Computed values

With MACE-MPA-0 (machine-learned potential), we obtain for Pb2AlTaO6 (Fm-3m) a formation enthalpy of -2.36 eV per atom.
With r2SCAN, we obtain for Pt substituting for Fe in H2PbFe2As2O10 (C2/m) (25% Pt) (remark: not the ground state) a cell spin magnetic moment of 14 Bohr magnetons and a highest spin magnetic moment among all atomic sites of 3.865 Bohr magnetons.
Calculations on a neutral Te vacancy in MgTe (Cmc21) (under +1.5% of biaxial strain in the (10-10) plane, 32-atom cell) with PBE yield a mean outward relaxation of the nearest neighbours around the defect of -0.339 Å and a maximum host-atom displacement Δr_max of 0.498 Å.
Calculations on Bi incorporated on the Mg sublattice in MgGaAlO4 (Imma, #74) (substituted fraction x = 1/4) with revTPSS (remark: doubtful: it includes the strain energy of another functional's geometry) yield a substitution energy E_sub of 7.24 eV.
With r2SCAN, we obtain for In incorporated on the Cd sublattice in NaCdP (P63mc, #186) (substituted fraction x = 1/8) (remark: doubtful: the moment doesn't fit the electron count, so bands are partly filled on this k-mesh) a cell spin magnetic moment of 0.778 Bohr magnetons and a highest spin magnetic moment among all atomic sites of 0.142 Bohr magnetons.
With LDA, we obtain for Ta2Si3C5 (P3m1) a density of states within about 0.4 eV of the Fermi energy of 0.230 states/eV per atom.
With PET-OMat-S (machine-learned potential), we obtain for a neutral vacancy on the Sn sublattice in ordered Sn0.25Si0.75 (R3m, #160) (Sn-rich environment, 28 atoms per supercell) a ΔEf of 2.24 eV.
With LDA, we obtain for the (10-10) surface of Ti3CN2 (P-3m1) (5.2 Å film) an electron work function of 4.05 eV.
Calculations on ordered In0.5Ga0.5P (11-20) (P3m1, #156) (4.0 Å slab) with r2SCAN yield a conduction band minimum below the vacuum level of 3.71 eV.
With SevenNet-0 (machine-learned potential), we obtain for TaMoCo2 (Pmmm, #47) a formation enthalpy of -0.05 eV per atom.
Calculations on an ultrathin sheet of BiSbSTe2 (R3m, #160) (1 monolayer) with PET-OMAD-S+D3(BJ) (machine-learned potential) yield a cleaving energy of 0.69 J/m^2.
Calculations on Mn substituting for Re in TaRe (Cmmm) (1 in 16) with PET-OMat-S (machine-learned potential) yield a substitution energy E_sub of 0.43 eV.
With PBEsol, we obtain for Ta3V2C5 (Immm, #71) an a-axis length of 3.064 Å, a b of 4.344 Å, a lattice constant c of 15.30 Å, a volumetric mass density of 11.50 g/cm³, an average distance from each atom to its closest neighbor of 2.150 Å and a shortest interatomic distance of 2.140 Å.
Calculations on ordered CdSe0.25S0.75 (P-43m, #215) with SCAN yield a calculated VBM–CBM gap of 1.32 eV.
With r2SCAN, we obtain for ordered Sn0.5Ge0.5O2 (Pmmm, #47) a VRH shear modulus G of 113.2 GPa, a modulus of elasticity (Hill average) of 291.9 GPa, a Poisson's ratio νH in the Hill approximation of 0.290, a longitudinal wave speed cL in a polycrystal of 7.644 km s⁻¹, a speed of sound (shear waves, polycrystal) of 4.159 km s⁻¹ and a Debye temperature from elastic wave velocities of 624.9 K.
Calculations on the (11-20) face of lithium niobite (LiNbO2) (4.3 Å slab) with HSE06 yield a calculated VBM–CBM gap of 0.64 eV.
With r2SCAN+D3(BJ)-ATM, we obtain for NaLiH2 (P4/mmm) a direction-averaged optical dielectric constant of 3.201.
With PBE, we obtain for ordered Hg0.6Zn0.4Se0.2Te0.8 (010) (Cm, #8) (6.7 Å slab) a conduction band minimum below the vacuum level of 4.14 eV.
With PBE, we obtain for Y4CdAs4S (11-20) (R3m, #160) (4.5 Å slab) a calculated minimum vertical band gap of 0.899 eV.
With RPBE, we obtain for a neutral Na antisite on the Sb site (site 2 of 2) in NaSb (P21/c, #14) (Sb-rich environment, 32 atoms per supercell) (remark: doubtful: it includes the strain energy of another functional's geometry) a ΔEf of 1.20 eV.
Calculations on BeGeAs2 (11-20) (R3m, #160) (3.8 Å slab) with LDA yield an ionization energy of 5.52 eV.
Calculations on F incorporated on the O sublattice (2-fold site) in Au2O3 (Fdd2, #43) (substituted fraction x = 1/18) with SevenNet-0 (machine-learned potential) yield a substitution energy E_sub of -1.34 eV.
With LDA, we obtain for rutile VO2 (P42/mnm, #136) an a-axis length of 4.528 Å, a lattice constant c of 2.718 Å, a volumetric mass density of 4.942 g/cm³, an average distance from each atom to its closest neighbor of 1.880 Å and a shortest interatomic distance of 1.880 Å. As measured, it has a = 4.55, c = 2.86 Å (rutile R, high-temperature phase) and a density of 4.65 g/cm³ (C4 (rutile type)).
With r2SCAN, we obtain for ordered In0.5Al0.5P0.5As0.5 (Pm, #6) an a-axis length of 7.086 Å, a b of 4.085 Å and a lattice constant c of 10.02 Å.